| Formula | Symmetry | Case | Functional | Remark | Calculated band gap [eV] | measured |
|---|---|---|---|---|---|---|
| CdTa3B8 | P6/mmm, no. 191 | - | HISS+SOC | doubtful: the cell isn't fully relaxed | 0.00 | - |
| Mg3TaRh4 | R-3m | - | SCAN | - | 0.00 | - |
| MoRu7 | Cmm2, no. 35 | - | HSE06 | - | 0.00 | - |
| BaSr2SnN | P4/mmm, no. 123 | - | r2SCAN-L | - | 0.00 | - |
| RbAuSe | Cmcm, no. 63 | - | HSE06 | - | 2.67 | - |
| NbIrAgAl | F-43m, no. 216 | - | HISS | doubtful | 0.66 | - |
| LiAgAl2Se4 | I-42m, no. 121 | - | DD-RSH-CAM | - | 3.11 | - |
| Sr3Al2As4 | C2/c, no. 15 | under an applied pressure of 1.5 GPa | HSE06 | - | 1.75 | - |
| ZnCd3Te3Se | R3m | - | LDA | - | 0.40 | - |
| SrGa3Al | I4mm, no. 107 | - | HISS | - | 0.00 | - |
| TiCu3 | Pm-3m, no. 221 | - | WC | - | 0.00 | - |
| InScGaY2N5 | Cm, no. 8 | - | HISS | - | 3.14 | - |
| Mg5ZrPd3Zn3 | Imm2, no. 44 | - | vdW-DF-cx | - | 0.00 | - |
| Ga7AlTe8 | P3m1 | on the lattice of Ga7AlSe8 | HSE06+D3(BJ) | - | 0.25 | - |
| V2O5 | P-1, no. 2 | ε_[100] = -2%, uniaxial | HSE06+D3(BJ) | - | 3.52 | V2O5 (phase not stated): optical gap 2.2 eV (undoped) |
| Rh2O3(II)-type Ga2O3 | - | ε_[001] = +1%, uniaxial | GW (G0W0@r2SCAN) | - | 4.59 | unstrained Ga2O3 (C2/m): band gap 4.9 eV (direct) |